First-principles data

Formula & Case & Theory & Remark & Result \\
\hline
Ru(acac)(CO)2 adsorbed on Ru(0001) precovered with 15.7 Si per nm² & 1.59 nm² cell, acac: acetylacetonate & optB88-vdW//rev-vdW-DF2 & the same calculation in rev-vdW-DF2 missed its lab check on clean surfaces; the search may have missed a lower arrangement of the layer & formation energy (reference phases: Ru(s), CH4(g), H2O(g), H2(g)) 5.96 eV \\
CH2CH/MoSi2(110) (tetragonal phase, Mo/Si-terminated) & - & r2SCAN+rVV10//rev-vdW-DF2 & the same calculation in rev-vdW-DF2 missed its lab check & formation energy with CH4(g) and H2(g) as reference states 1.79 eV \\